BeAg2SnTeS3 in #1 by r2SCAN meta-GGA -> formation energy -0.45 eV/atom